DFT results

Within optB88-vdW//rev-vdW-DF2, MoOCl4 (P-1, #2) (remark: not checked against measurements; has imaginary modes) is found to have a harmonic free energy of formation at 200 °C from solid Mo and O2 gas at 1 bar and Cl2 gas at 1 bar of -0.988 eV/atom, a harmonic free energy of formation at 300 °C from solid Mo and O2 gas at 1 bar and Cl2 gas at 1 bar of -0.925 eV/atom and a harmonic free energy of formation at 400 °C from solid Mo and O2 gas at 1 bar and Cl2 gas at 1 bar of -0.863 eV/atom.
An ordered alloy with Sc on 1 of 2 Ga sites in GaN (P63mc) (wurtzite structure, neutral GaScN2 cell of symmetry P3m1, Sc fills whole (0001) planes, in tension along [0001], other stresses relaxed) was studied in RPBE, where its true tensile stress at 15% strain equals 21.2 GPa, its true tensile stress at 17.5% strain equals 21.7 GPa, its true tensile stress at 18.8% strain equals 21.4 GPa and its true tensile stress at 20% strain equals 20.7 GPa.
Within transition-state theory on HSE06-D3(BJ)//r2SCAN+rVV10, the reaction O-H* + Mo(NMe2)4 → O-Mo(NMe2)3* + HNMe2 (Mo(NMe2)4 = tetrakis(dimethylamido)molybdenum) at a full inhibitor layer of acetylacetone (enol) (bound by Hacac + OH* → C5H7O2* + H2O; 3.6 per nm²), less one molecule per cell, on OH-terminated amorphous Al2O3 (7.2 OH nm⁻²) (1.11 nm² supercell, gas pressure 10 Pa) (remark: not checked against measurements; one patch of a glass that a learned potential made; the slab has a lower form; with estimated vibrations) is found to have an Arrhenius activation energy for reaction from the adsorbed state (250 °C) of 2.05 eV, a log10 of the rate constant from the adsorbed state in s⁻¹ at 250 °C of -10.3, a log10(k_−1/s⁻¹) for the reverse step at 250 °C of 9.8 and a decadic logarithm of the reaction probability per incident molecule at 250 °C of -22.4.
Within RPBE on rescaled PBEsol geometries, a (401)-oriented Cu surface (Fm-3m, #225) (stepped surface with (100) terraces, unreconstructed) (remark: not checked against measurements) is found to have a surface energy σ of 1.3 J/m². Measurements on Cu (Fm-3m) find a mean surface energy of 1.72 J/m² (solid at melting point).